Simulation summary

## Rh$_{3}$Sn$_{7}$ (Im$\bar{3}$m), neutral V$_{Sn}$ center (7-fold site), 40-atom host supercell, Sn-rich regime
SOGGA results
remark: doubtful: it includes the strain energy of another functional's geometry
formation enthalpy: 1.14 eV